[r2SCAN] α-aluminum(III) oxide, C incorporated on the O sublattice next to Ga incorporated on the Al sublattice, in its lowest form at each charge (remark: the supercell may bias an open shell's anisotropy; not checked against measurements): slope of the formation energy with tensile biaxial strain in the (001) plane (charge 0) = -173 meV/%, slope of the formation energy with tensile strain under uniaxial stress along [100] (charge 0, minimum over orientations) = -79 meV/%, slope of the formation energy with tensile strain under uniaxial stress along [100] (charge 0, maximum over orientations) = -41 meV/%
[r2SCAN] α-quartz silicon(IV) oxide, Al incorporated on the Si sublattice next to Na in an interstitial position, in its lowest form at each charge (remark: the supercell may bias an open shell's anisotropy; not checked against measurements): slope of the formation energy with tensile biaxial strain in the (001) plane (charge +1, Fermi level at the valence band top) = -119 meV/%, slope of the formation energy with tensile strain under uniaxial stress along [100] (charge +1, Fermi level at the valence band top, minimum over orientations) = -81 meV/%, slope of the formation energy with tensile strain under uniaxial stress along [100] (charge +1, Fermi level at the valence band top, maximum over orientations) = 5 meV/%
[HSE06] monoclinic hafnium(IV) oxide in P2_1/c, no. 14, Ca incorporated on the Hf sublattice next to Ta incorporated on the Hf sublattice, in its lowest form at each charge (remark: the supercell may bias an open shell's anisotropy; not checked against measurements): slope of the formation energy with tensile biaxial strain in the (001) plane (charge -2, Fermi level at the valence band top) = -184 meV/%, slope of the formation energy with tensile strain under uniaxial stress along [100] (charge -2, Fermi level at the valence band top) = -120 meV/%
[r2SCAN] rutile SnO2 in P42/mnm, Pd on Sn's site, in its lowest form at each charge (remark: the supercell may bias an open shell's anisotropy; not checked against measurements): slope of the formation energy with tensile biaxial strain in the (001) plane (charge -1, Fermi level at the valence band top) = 25 meV/%, slope of the formation energy with tensile strain under uniaxial stress along [100] (charge -1, Fermi level at the valence band top) = 5 meV/%
[DD-r2SCAN] magnesium monoxide (MgO), N incorporated on the O sublattice next to Na incorporated on the Mg sublattice, in its lowest form at each charge (remark: the supercell may bias an open shell's anisotropy; not checked against measurements): slope of the formation energy with tensile biaxial strain in the (001) plane (charge +3, Fermi level at the valence band top, minimum over orientations) = -435 meV/%, slope of the formation energy with tensile biaxial strain in the (001) plane (charge +3, Fermi level at the valence band top, maximum over orientations) = -315 meV/%, slope of the formation energy with tensile strain under uniaxial stress along [110] (charge +3, Fermi level at the valence band top, minimum over orientations) = -252 meV/%, slope of the formation energy with tensile strain under uniaxial stress along [110] (charge +3, Fermi level at the valence band top, maximum over orientations) = -110 meV/%
[HSE06] beta-Si3N4 in P63/m, Mg on Si's site next to interstitial H, in its lowest form at each charge (remark: the supercell may bias an open shell's anisotropy; not checked against measurements): slope of the formation energy with tensile biaxial strain in the (001) plane (charge 0) = -301 meV/%, slope of the formation energy with tensile strain under uniaxial stress along [100] (charge 0, minimum over orientations) = -159 meV/%, slope of the formation energy with tensile strain under uniaxial stress along [100] (charge 0, maximum over orientations) = -40 meV/%
[r2SCAN] baddeleyite (zirconium(IV) oxide), N incorporated on the O sublattice next to Nb incorporated on the Zr sublattice, in its lowest form at each charge (remark: the pair may not be bound; the supercell may bias an open shell's anisotropy; not checked against measurements): slope of the formation energy with tensile biaxial strain in the (001) plane (charge -2, Fermi level at the valence band top) = -101 meV/%, slope of the formation energy with tensile strain under uniaxial stress along [100] (charge -2, Fermi level at the valence band top) = -111 meV/%